Computed values

According to ωB97M-V//PBE0-D3(BJ), the gas-phase reaction GaCl2(NiPr2) → GaCl2(NHiPr) + propene (remark: not checked against measurements) has a reaction enthalpy at 298 K of 67.9 kJ mol⁻¹, a ΔG (298 K, 1 bar) of 9 kJ mol⁻¹, a ΔG (500 K, 1 bar) of -31 kJ mol⁻¹ and a ΔG (700 K, 1 bar) of -71 kJ mol⁻¹.

According to PBE0-D3(BJ)//ωB97X-D3(BJ), the homogeneous gas reaction in which AlH(CH3)2 and AlCl3 swap ligands to yield AlH(CH3)Cl and Al(CH3)Cl2 (remark: not checked against measurements) has an enthalpy of reaction at 298 K of -32.0 kJ mol⁻¹.

At the CCSD(T)//ωB97X-D3(BJ) level, the vapor-phase conversion of HfF4 to Hf(N(CH3)2)F3 by ligand exchange with SiH3N(CH3)2 (byproduct SiH3F) (remark: not checked against measurements) shows an enthalpy of reaction at 298 K of 18.2 kJ mol⁻¹.

According to ωB97M(2)//PBE0-D3(BJ), the gas-phase reaction CH3C(CH2)NC(CH3)NC(CH3)CH3 → CH3C(CH2)NCCH3 + CH3C(CH3)N (remark: not checked against measurements) has a reaction enthalpy at 298 K of 337.1 kJ mol⁻¹.

At the ωB97M(2)//PBE0-D3(BJ) level, the gas-phase reaction InI3 + NH3 → InI2(NH2) + HI (remark: not checked against measurements) shows a reaction enthalpy at 298 K of 125.1 kJ mol⁻¹.

According to PBE0-D3(BJ), the gas-phase reaction Hf(vinyl)(OMe)3 → HfH(OMe)3 + C2H2 (remark: not checked against measurements) has a reaction enthalpy at 298 K of 196.0 kJ mol⁻¹ and a ΔS_rxn at 298 K and 1 bar of 133 J/(mol K).

According to r2SCAN+rVV10//PBE0-D3(BJ), the gas-phase reaction Mo((CH3)3CN)2(N(CH3)2)2 → Mo(CH3C(CH3)N)((CH3)3CN)(N(CH3)2)2 + CH3 (remark: not checked against measurements) has a reaction enthalpy at 298 K of 240.8 kJ mol⁻¹.

According to PBE0-D3(BJ)//ωB97X-D3(BJ), the gas-phase ligand exchange Mo((CH3)3CN)2(N(CH3)2)2 + Si2H6 → MoH((CH3)3CN)2(N(CH3)2) + CH3N(CH3)SiH2SiH3 (remark: not checked against measurements) has an enthalpy of reaction at 298 K of 19.0 kJ mol⁻¹.

At the r2SCAN-D4//PBE0-D3(BJ) level, the gas-phase reaction AlEt2Cl + HF → AlEt2F + HCl shows a reaction enthalpy at 298 K of -21.0 kJ mol⁻¹.

At the ωB97M-V//ωB97X-D3(BJ) level, the silylation channel of the gas-phase SiH2Cl2 + Si2Cl6 reaction leading to SiH2ClSiCl3 + SiCl4 (remark: not checked against measurements) shows an enthalpy of reaction at 298 K of 6.1 kJ mol⁻¹, a reaction free energy ΔG at 100 °C and 1 bar of 4.0 kJ mol⁻¹, a reaction free energy ΔG at 200 °C and 1 bar of 3.0 kJ mol⁻¹, a reaction free energy ΔG at 300 °C and 1 bar of 1.9 kJ mol⁻¹ and a reaction free energy ΔG at 400 °C and 1 bar of 0.7 kJ mol⁻¹.

At the PBE0-D3(BJ) level, the gas-phase reaction AlH2(iPr) → AlH3 + propene (remark: not checked against measurements) shows a reaction enthalpy at 298 K of 110.7 kJ mol⁻¹ and a ΔS_rxn at 298 K and 1 bar of 136 J/(mol K).

At the PW6B95-D3(BJ)//ωB97X-D3(BJ) level, the gas-phase addition MoO2F2 + HCl → MoO(OH)ClF2 (remark: not checked against measurements) shows an enthalpy of reaction at 298 K of -25.4 kJ mol⁻¹.

According to r2SCAN-D4//ωB97X-D3(BJ), the gas-phase protolysis Ir(Me-amd)(CO)2 + N2H4 → Ir(NH2NH)(CO)2 + HMe-amd (HMe-amd: N,N'-dimethylacetamidine, Me-amd: N,N'-dimethylacetamidinate) (remark: the same calculation in ωB97M-V missed its lab check on transition metals' reaction enthalpies) has an enthalpy of reaction at 298 K of 49.9 kJ mol⁻¹.

According to ωB97M-V//PBE0-D3(BJ), the gas-phase reaction InMe2(vinyl) → InHMe2 + C2H2 (remark: not checked against measurements) has a reaction enthalpy at 298 K of 157.4 kJ mol⁻¹, a ΔG (298 K, 1 bar) of 118 kJ mol⁻¹, a ΔG (500 K, 1 bar) of 89 kJ mol⁻¹ and a ΔG (700 K, 1 bar) of 59 kJ mol⁻¹.

According to r2SCAN-D4//PBE0-D3(BJ), the gas-phase reaction Ir(acac)(cod) → Ir(acac) + cod (acac: acetylacetonate, cod: 1,5-cyclooctadiene) (remark: not checked against measurements) has a reaction enthalpy at 298 K of 494.9 kJ mol⁻¹.

At the ωB97M-V//ωB97X-D3(BJ) level, the gas-phase reaction HCl + Si(OSiH3)3 → H + SiCl(OSiH3)3 (second reactant: a molecular model of an E′ centre, which is a threefold Si with an unpaired electron; surface modeled: silica) (remark: not checked against measurements) shows an enthalpy of reaction at 298 K of -77.9 kJ mol⁻¹, a reaction free energy ΔG at 100 °C and 1 bar of -59.8 kJ mol⁻¹, a reaction free energy ΔG at 200 °C and 1 bar of -55.4 kJ mol⁻¹, a reaction free energy ΔG at 300 °C and 1 bar of -51.2 kJ mol⁻¹ and a reaction free energy ΔG at 400 °C and 1 bar of -47.2 kJ mol⁻¹.